First-principles data

Crystal & Space group & System & Theory & Remark & Result \\
\hline
Y diffusion along the (10-12)[1-210] symmetric tilt grain boundary in hcp Ru & - & - & DFT (r2SCAN) & this method missed its lab check & relative energy of substitutional Y, referenced to the most stable Y state there 0.00 eV; energy of the Y–vacancy complex on Ru sites above the most stable Y configuration there 0.88 eV \\
α-quartz SiO$_2$ & - & Ga–P complex (GaSi–PSi), charge +1, spin 1/2, about C1 symmetry, nucleus: O with 1 Si at 1.60 Å and 1 Ga at 1.75 Å, 2.92 Å from the atom with the most spin & hybrid DFT (HSE06) & HSE06, which gave the structure, may spread the hole too far & p-orbital spin population in the atom's PAW sphere 0.056 electrons \\
clean W(110) surface & - & surface W atom (bonded to H and 10 W; level with the adsorbate-free surface's top heavy atom; one of 2 alike) beside the adsorbed product of the step SiH3(NiPr2) → SiH3* + NiPr2*, surface coverage 0.88 nm⁻² & r2SCAN ΔSCF on r2SCAN+rVV10 geometries & its lab check passed, but had no case like this; the product may have lower forms & W 4f7/2 core-level binding energy (CLBE, Fermi-level reference, aligned to one measured peak) 31.04 eV; W 4f7/2 binding energy shift relative to the substrate peak -0.35 eV; initial-state part of BE(W 4f7/2) − BE(substrate W 4f7/2) -0.18 eV; W 4f7/2 core-level shift from the substrate line (final-state part only) -0.17 eV \\
a-InGaZnO (In:Ga:Zn = 3:1:1) & - & In atom (bonded to 5 O; 3.88 Å from the defect) at an O vacancy (charge 0; the missing O was bonded to 2 In and 1 Ga; nearest metals In at 1.4 Å, Ga at 1.8 Å, In at 2.9 Å, In at 3.3 Å and Zn at 3.5 Å) & DFT (r2SCAN) & not checked against measurements; a learned potential made the glass; includes a lasting rearrangement of the glass; with the core hole its sign may differ & initial-state chemical shift of the In 1s binding energy from its mean in the defect-free film 0.10 eV; initial-state contribution to the In 1s binding energy shift, referenced to the same atom with no defect present -0.06 eV \\
triclinic ordered GeSe$_{0.75}$S$_{0.25}$ & P$\bar{1}$ & substitutional Sn impurity at the Ge site (SnGe), chemically ordered alloy, 2i lattice site, coordination shell of 1 S and 2 Se with mean radius 2.53 Å & DD-RSH-CAM & - & nearest-neighbour Sn–S distance, charge state 0 2.64 Å; Sn displacement from the ideal lattice site, charge state 0 0.18 Å \\
GaF$_3$ + SiHCl$_3$ → Ga(SiCl$_3$)F$_2$ + HF (silylation, gas phase) & - & - & PBE0-D3(BJ)//ωB97X-D3(BJ) & not checked against measurements & enthalpy of reaction at 298 K 35.3 kJ/mol \\
N2H4 adsorbed on Ir(111) precovered with 1.2 (EtCp) per nm² & - & 1.61 nm² cell & r2SCAN+rVV10//rev-vdW-DF2 & the same calculation in rev-vdW-DF2 missed its lab check on clean surfaces & ΔE$_{ads}$ (negative for stable adsorption) -1.59 eV \\
In2O3 (Ia-3) with Br on 1.04% of the O sites (4.8×10²⁰ cm⁻³) & - & periodic array of neutral dopants, at the undoped r2SCAN lattice, no spin-orbit coupling & LAK on r2SCAN geometries & not checked against measurements & cell volume times rms matrix element of the dopant potential between conduction states separated by 0.54 Å⁻¹ and lying 0.99 eV from the band edge 22 eV Å³ \\
Zn-doped polar orthorhombic ZrO$_2$ (Pca2₁) with Zn on 3.12% of cation sites and charge-compensating vacancies on 1.56% of O sites & - & ε = +2% (biaxial), (111) film, Zr$_{31}$ZnO$_{63}$ SQS supercell, uniform P reversal, oxygen moving across the cation planes via a Pbcm structure & r2SCAN+rVV10 & not checked against measurements & switching barrier E$_b$ 139.2 meV per formula unit; energy offset of the reversed-polarization state from the starting state, without dopant migration -1.7 meV per formula unit; spontaneous polarisation along c, taken as half the switched charge 70.3 μC/cm²; out-of-plane component of the spontaneous polarization (P$_s$) 40.0 μC/cm² \\
orthorhombic Ni$_2$Si & Pnma & interstitial S atom (S$_{i}$), other low-energy S site, coordination shell 5 Ni + 2 Si, distance to nearest ideal Si position 1.54 Å & DFT (r2SCAN) & rough, from a coarse k-mesh & Ω$_{rel}$ 20.6 Å³ \\
the reaction CHF2* → CF2* + H* on Rh(100) & - & - & r2SCAN+rVV10//rev-vdW-DF2 & not checked against measurements & reaction energy relative to isolated adsorbed species, without coadsorbate interactions -0.65 eV \\
Ge dangling bond backed by two Si and one Ge near the interface of SiO$_2$ on relaxed Si$_{0.25}$Ge$_{0.75}$(001) & - & 0.9 Å into the Si0.25Ge0.75 from interface 1, total charge 0, reaction: Ge• + HF → Ge-F + H & r2SCAN+rVV10 & one path at one site in one model; an end point may not be fully relaxed; not checked against measurements & ΔE$_{rxn}$ (separated reactants → separated products) 0.90 eV \\